formula	space group	system	functional	result	measured
(0001)-oriented Mg surface	P63/mmc, No. 194	slab thickness 15.4 Å, relaxed 1×1 surface cell, interlayer spacing at the cut 2.57 Å	r2SCAN meta-GGA	work function 3.8 eV	Mg (hcp, P63/mmc): work function = 3.86 eV ((0001) face)
CoSi2	Fm-3m, No. 225	cleavage along a (111) plane doped with Sn at Si sites, fluorite lattice, Sn sheet at 2.05 per nm² = 1 per 4 2D primitive cells, neutral cell, interplanar spacing at the cut 1.53 Å, Si termination on both cleaved faces, with Sn sitting on the surface after cleaving and relaxation	r2SCAN meta-GGA	work function (of the face with Sn) 4.8 eV	-